Calculated properties

A neutral Ti vacancy in Zn2TiO4 (Fd-3m) (28-atom cell, from the pure elements) was studied in PET-OMat-S (machine-learned potential), where its formation energy equals 13.2 eV.

Neutral antisite scandium on the palladium sublattice in GaNiPdSc (F-43m) (pure-element reservoirs, 32-atom supercell) was studied in HSE (remark: doubtful: it includes the strain energy of another functional's geometry), where its formation energy equals 2.1 eV.

Within r2SCAN+D4, a neutral arsenic interstitial in In2NAs (P1) (pure-element reservoirs, 24-atom supercell) (remark: doubtful) is found to have a formation energy of 2.5 eV.

Within r²SCAN, a neutral lead vacancy (site 3 of 4) in Sn3Pb4S7 (Cm) (pure-element reservoirs, 42-atom supercell) is found to have a formation energy of 1.3 eV.

A neutral Sb vacancy (site 1 of 5) in In2Al4PSb5 (P1) (24-atom cell, from the pure elements) was studied in PET-OMat-S (machine-learned potential), where its formation energy equals 2.7 eV.

A neutral titanium vacancy in Ti6N (P-31m) (supercell size: 28 atoms, chemical potential limit: N-rich) was studied in HSE (remark: doubtful: it includes the strain energy of another functional's geometry), where its formation energy equals 2.8 eV.

Neutral antisite aluminum on the lithium sublattice in Al5LiO8 (P4_332) (pure-element reservoirs, 56-atom supercell) was studied in MACE-MPA-0 (machine-learned potential), where its formation energy equals 2.1 eV.

Neutral antisite tin on the copper sublattice (site 1 of 6) in Sn4Cu11Ni (Pmm2) (pure-element reservoirs, 32-atom supercell) was studied in r²SCAN (remark: doubtful), where its formation energy equals 1.6 eV.

Within HSE, a neutral Sb-on-Co antisite in Co4SnSb12 (Im-3) (34-atom cell, from the pure elements) (remark: doubtful: it includes the strain energy of another functional's geometry) is found to have a formation energy of 2.7 eV.

Within HSE, neutral antisite indium on the phosphorus sublattice (next to 3 Al and 1 In) in Al3InP2Sb2 (P3m1) (pure-element reservoirs, 32-atom supercell) (remark: doubtful: it includes the strain energy of another functional's geometry) is found to have a formation energy of 3.1 eV.

Within MACE-MPA-0 (machine-learned potential), a neutral Cd vacancy (site 3 of 3) in Cd3HgTe4 (P3m1) (32-atom cell, from the pure elements) is found to have a formation energy of 1.6 eV.

Within r2SCAN+D3(BJ), neutral antisite selenium on the sulfur sublattice (site 4 of 4) in SnHf2S4Se2 (P3m1) (pure-element reservoirs, 36-atom supercell) is found to have a formation energy of 0.5 eV.

A neutral Ta vacancy in TaW4N5 (P-6m2) (40-atom cell, from the pure elements) was studied in r2SCAN+SOC (remark: doubtful: it includes the strain energy of another functional's geometry), where its formation energy equals 0.3 eV.

Within r²SCAN, a neutral antimony vacancy (site 2 of 3) in Al4AsSb3 (I-42m) (pure-element reservoirs, 32-atom supercell) is found to have a formation energy of 3.9 eV.

Neutral antisite tellurium on the lead sublattice in Pb2UTeO8 (P2_1/c) (pure-element reservoirs, 24-atom supercell) was studied in HSE (remark: doubtful: it includes the strain energy of another functional's geometry), where its formation energy equals 2.6 eV.

Neutral antisite cadmium on the magnesium sublattice in Cd2Mg2S3Se (Cmmm) (pure-element reservoirs, 32-atom supercell) was studied in GGA-PBEsol, where its formation energy equals 1.8 eV.

Within r2SCAN+rVV10, neutral neon in an interstitial position in In2CdGeO6 (R3) (pure-element reservoirs, 40-atom supercell) (remark: doubtful: it includes the strain energy of another functional's geometry) is found to have a formation energy of 2.1 eV.

Neutral oxygen in an interstitial position in Hf3SiC (Cmcm) (pure-element reservoirs, 30-atom supercell) was studied in SevenNet-0 (machine-learned potential), where its formation energy equals -4.1 eV.

A neutral arsenic vacancy in GaBAsSb (Pmm2) (pure-element reservoirs, 32-atom supercell) was studied in r²SCAN (remark: doubtful: a label or description may not fit the structure that was computed), where its formation energy equals 0.9 eV.

A neutral As vacancy (next to 2 B and 2 Ga) in Ga3B2As5 (Imm2) (50-atom cell, from the pure elements) was studied in r2SCAN+rVV10 (remark: doubtful: it includes the strain energy of another functional's geometry), where its formation energy equals 3.2 eV.

A neutral chlorine vacancy in InZnCsCl6 (P312) (pure-element reservoirs, 27-atom supercell) was studied in r²SCAN (remark: doubtful: it includes the strain energy of another functional's geometry), where its formation energy equals 2.9 eV.

A neutral Ga vacancy (site 3 of 3) in In3Ga5N8 (Cm) (32-atom cell, from the pure elements) was studied in r²SCAN, where its formation energy equals 7.3 eV.

A neutral Ag interstitial in MgY2Ag (Fm-3m) (32-atom cell, from the pure elements) was studied in GGA-PBEsol, where its formation energy equals 0.9 eV.

A neutral Ga-on-Al antisite (site 3 of 7) in GaAl7As4Sb4 (R3m) (48-atom cell, from the pure elements) was studied in HSE (remark: doubtful: it includes the strain energy of another functional's geometry), where its formation energy equals 0.1 eV.

A neutral cesium vacancy in TiCs2Sb2 (Ibam) (pure-element reservoirs, 30-atom supercell) was studied in r²SCAN, where its formation energy equals 2.0 eV.

A neutral aluminum vacancy in AlCuAgSc (F-43m) (pure-element reservoirs, 32-atom supercell) was studied in MS-B86bl (remark: doubtful: it includes the strain energy of another functional's geometry), where its formation energy equals 2.6 eV.

Within r²SCAN, neutral antisite cobalt on the nickel sublattice (10-fold site) in Ni8Co4Y (C2/m) (pure-element reservoirs, 26-atom supercell) (remark: doubtful: it includes the strain energy of another functional's geometry) is found to have a formation energy of 0.1 eV.

Within LDA, neutral antisite silicon on the tin sublattice in SnCdSiO5 (C2/c) (pure-element reservoirs, 48-atom supercell) (remark: doubtful: it includes the strain energy of another functional's geometry) is found to have a formation energy of -2.8 eV.

A neutral zinc vacancy (site 1 of 3) in Zn3La2Mg3 (R3m) (pure-element reservoirs, 32-atom supercell) was studied in GGA-PBEsol, where its formation energy equals 0.7 eV.

A neutral zinc vacancy (13-fold site) in Zn4CuAu2 (R-3m) (pure-element reservoirs, 28-atom supercell) was studied in r²SCAN, where its formation energy equals 0.8 eV.

Within r²SCAN, neutral antisite selenium on the carbon sublattice in AlHf4C2Se (P-6m2) (pure-element reservoirs, 32-atom supercell) is found to have a formation energy of 2.3 eV.

Within GGA-PBEsol, neutral antisite indium on the gallium sublattice (site 2 of 2) in AlGa4InSb6 (P2) (pure-element reservoirs, 24-atom supercell) is found to have a formation energy of 0.2 eV.